Calculated properties

1. Al7P2As4Sb (space group R3m): PBEsol bulk elastic modulus 72 GPa
2. CuAu-ordered CuInTe2 (space group P-4m2): PBEsol E_f -0.22 eV atom⁻¹; vs lab value: CuInTe2 (I-42d): formation enthalpy = -107.1 kJ/mol, or -0.2775 eV/atom
3. Al4 In2 S3 Se3 (space group Cm): PET-OMat-S+D3(BJ) (machine-learned potential) E_f -0.69 eV atom⁻¹
4. As4 Ga5 P1 (space group I-4m2): PBEsol hole effective mass (harmonic mean over directions) 0.098 m_0, G_VRH 45.04 GPa, VRH Young's modulus 111.9 GPa, C11 140.3 GPa, C12 25.09 GPa